Calculations on AgZn2AlO4 (I-42m) (carriers: electrons) with PBEsol, with HSE06's band energies yield an electron mobility from full matrix elements, along the best axis of 170 cm²/(V s), an electron mobility in the basal plane, where the crystal is tetragonal, trigonal or hexagonal of 170 cm²/(V s), an electron mobility along c, where the crystal is tetragonal, trigonal or hexagonal of 150 cm²/(V s), a weighted electron mobility, the mobility times the density-of-states mass to the power 3/2 of 27 cm²/(V s), a momentum relaxation time of electrons of 29 fs and a size of the Seebeck coefficient with 10¹⁸ electrons per cm³, by that model of 300 μV/K.